Crystal	Space group	Method	Result
Al1 Ba3 Zn3	C2/m	r2SCAN	resistivity times mean free path along worst axis 66.6 ×10⁻¹⁶ Ω m²
Ag1 Bi1 In4 S8	R3m	r2SCAN	mean electron mass 0.24 electron masses
B2 In1 Ir5 Mg2	P4/mbm	r2SCAN	interband ε2 (0.5 eV) 37; interband ε2 (0.75 eV) 34; interband ε2 (1 eV) 20; interband ε2 (1.25 eV) 13; interband ε2 (1.5 eV) 13; interband ε2 (2 eV) 16
As2 O8 Tl2 Zr1	P-3	r2SCAN	field gradient Vzz (Tl) -4.77 ×10²¹ V/m²; field gradient's asymmetry (Tl) 0.00; field gradient Vzz (Zr) -0.51 ×10²¹ V/m²; field gradient's asymmetry (Zr) 0.00; quadrupole coupling size (Zr) 2.18 MHz; highest NQR line (Zr) 0.655 MHz